Simulation summary

formula	symmetry	system	method	remark	energy relative to the R3 order with 46% unlike pairs [meV/atom]
Li<sub>2</sub>NbBiO<sub>6</sub>	#146	R3 ordering, 23% unlike pairs	SCAN	doubtful: it includes the strain energy of another functional's geometry	89.21